First-principles data

Crystal  Space group  Case  Method  Remark  Critical engineering shear strain at the stress peak [%]
Si  P63/mmc  hexagonal-diamond structure, in shear on (0001) along [1-100], other stresses relaxed  RPBE  not checked against measurements  24.5
CdSe  F-43m  under (111)[1-10] shear, all other stress components relaxed  RPBE  not checked against measurements  36.9
PtCoO2  R-3m  delafossite structure, in shear on (0001) along [0-110], other stresses relaxed  RPBE  not checked against measurements  35
AlSb  F-43m  in shear on (111) along [1-10], other stresses relaxed  RPBE  not checked against measurements  28
MoP  P-6m2  WC-type phase, under pure shear stress on (0001) along [1-100]  GGA-PBEsol  not checked against measurements  17.5
ZnS  P63mc  wurtzite structure, in shear on (0001) along [1-100], other stresses relaxed  RPBE  not checked against measurements  29.9
GaP  F-43m  under (111)[1-10] shear, all other stress components relaxed  RPBE  not checked against measurements  31.5
Ru2Al3  I4/mmm  Os2Al3-type phase, under pure shear stress on (110) along [1-10]  r²SCAN  not checked against measurements  18.6
ZrO2  P21/c  shear along [001] on (110) with the remaining stresses relaxed, baddeleyite cell with a < b < c and β = 99°  r²SCAN  not checked against measurements; the crystal gives way abruptly  13.1
C  P63/mmc  graphitic phase, sheared on the (10-10) plane in the [-12-10] direction, remaining stresses zero  r2SCAN+rVV10  not checked against measurements; in r2SCAN+rVV10 an instability sets in before the peak  31.5
Zr  P63/mmc  under (10-10)[-12-10] shear, all other stress components relaxed  RPBE  not checked against measurements  7.8
SrF2  Fm-3m  fluorite phase, (001)[100] shear deformation with the remaining strain components free to relax  GGA-PBEsol  not checked against measurements; in r2SCAN an instability sets in before the peak  42